Within DFT (r2SCAN), tetragonal Sr$_{4}$MnRe$_{3}$Si$_{4}$ in I$\bar{4}$2m, No. 121 (remark: not the ground state) is found to have a bulk modulus of 31 GPa. monoclinic VZnCd$_{2}$Ga$_{3}$ in C2/m, No. 12 was studied in PET-MAD-S 1.6 (machine-learned potential), where its bulk modulus equals 84 GPa. Within hybrid DFT (HSE06), hexagonal Hf$_{4}$AlC$_{3}$ in P6$_{3}$/mmc, No. 194 is found to have a bulk modulus of 179 GPa. Within MACE-MPA-0 (machine-learned potential), orthorhombic ordered Ta$_{0.5}$Nb$_{0.5}$Rh$_{3}$Co$_{3}$Al in Imm2, No. 44 is found to have a bulk modulus of 209 GPa. Within SevenNet-0 (machine-learned potential), hexagonal Sc$_{3}$NiGa$_{3}$Ge$_{2}$ in P$\bar{6}$2m, No. 189 is found to have a bulk modulus of 92 GPa. hexagonal TiNbMo$_{2}$N$_{4}$ in P$\bar{6}$m2, No. 187 was studied in MACE-MPA-0 (machine-learned potential), where its bulk modulus equals 356 GPa. tetragonal Ni$_{5}$Pt$_{3}$Si$_{4}$ in I$\bar{4}$2m, No. 121 was studied in DFT (PBEsol), where its bulk modulus equals 201 GPa. SrMg2Au4Al in R-3m was studied in MACE-MPA-0 (machine-learned potential), where its bulk modulus equals 53 GPa. Within PET-OMat-S (machine-learned potential), tetragonal LuScV$_{2}$O$_{8}$ in I$\bar{4}$, No. 82 is found to have a bulk modulus of 151 GPa. Within MACE-MPA-0 (machine-learned potential), monoclinic RbInP in C2/m, No. 12 is found to have a bulk modulus of 24 GPa. monoclinic BaCaZn in C2/m, No. 12 was studied in PET-MAD-S 1.6 (machine-learned potential), where its bulk modulus equals 19 GPa. tetragonal TiNb$_{4}$Ge$_{3}$ in I4/mcm, No. 140 was studied in PET-OMAD-S (machine-learned potential), where its bulk modulus equals 165 GPa. Within PET-OMAD-S (machine-learned potential), rhombohedral BaSr$_{8}$As$_{6}$ in R$\bar{3}$, No. 148 is found to have a bulk modulus of 33 GPa. Within DFT (PBEsol), hexagonal Nb$_{2}$Mn$_{3}$Si in P6$_{3}$/mmc, No. 194 is found to have a bulk modulus of 240 GPa. triclinic SrSbVO$_{5}$ in P$\bar{1}$, No. 2 was studied in PET-OMat-S+D3(BJ) (machine-learned potential), where its bulk modulus equals 38 GPa. Within Stillinger-Weber (force field), orthorhombic ordered CdS$_{0.6}$Se$_{0.2}$Te$_{0.2}$ in Imm2, No. 44 is found to have a bulk modulus of 55 GPa. orthorhombic ordered Ga$_{0.5}$Al$_{0.5}$P$_{0.75}$As$_{0.25}$ in Cmm2, No. 35 was studied in PET-OMat-S+D3(BJ) (machine-learned potential), where its bulk modulus equals 80 GPa. Within DFT (r2SCAN), hexagonal LaPt$_{2}$Ni$_{3}$ in P6/mmm, No. 191 is found to have a bulk modulus of 159 GPa. hexagonal ScCoGe in P$\bar{6}$2m, No. 189 was studied in DFT (PBEsol), where its bulk modulus equals 146 GPa. Within PET-OMat-S (machine-learned potential), tetragonal ordered Cs$_{0.25}$Rb$_{0.75}$MgP in I4mm, No. 107 is found to have a bulk modulus of 21 GPa. Within MACE-MPA-0 (machine-learned potential), orthorhombic calcium disulfide in Immm, No. 71 is found to have a bulk modulus of 46 GPa. Within DFT (r2SCAN), triclinic RbNbI$_{2}$Cl$_{4}$ in P$\bar{1}$, No. 2 is found to have a bulk modulus of 9 GPa. Within DFT (r2SCAN), monoclinic ordered CsFeI$_{2.5}$Br$_{0.5}$ in Cm, No. 8 is found to have a bulk modulus of 9 GPa. tetragonal Yb$_{4}$Ni$_{8}$Sn$_{3}$Pb in P4/mmm, No. 123 was studied in PET-OMat-S (machine-learned potential), where its bulk modulus equals 96 GPa. tetragonal Fe$_{5}$Co$_{2}$Pd$_{2}$Ni in P4/mmm, No. 123 was studied in DFT (PBEsol), where its bulk modulus equals 209 GPa. tetragonal CaMgF$_{4}$ in I4$_{1}$md, No. 109 was studied in DFT (PBEsol), where its bulk modulus equals 79 GPa. Pd4Ag2Au in C2 was studied in EAM (force field), where its bulk modulus equals 163 GPa. Within PET-OMat-S (machine-learned potential), tetragonal Fe$_{4}$Pt$_{5}$Ni$_{4}$ in I4/m, No. 87 is found to have a bulk modulus of 66 GPa. tetragonal CaLa$_{2}$Pd$_{2}$ in P4/mbm, No. 127 was studied in PET-OMAD-S (machine-learned potential), where its bulk modulus equals 56 GPa. Within MACE-MPA-0 (machine-learned potential), tetragonal WPd$_{3}$Cu$_{2}$ in P4/mmm, No. 123 is found to have a bulk modulus of 166 GPa. hexagonal Zr$_{3}$Rh$_{2}$PdAl$_{3}$ in P$\bar{6}$2m, No. 189 was studied in MACE-MPA-0 (machine-learned potential), where its bulk modulus equals 146 GPa. orthorhombic Hg$_{3}$SSe$_{2}$ in Cmc2$_{1}$, No. 36 was studied in DFT (PBEsol), where its bulk modulus equals 54 GPa.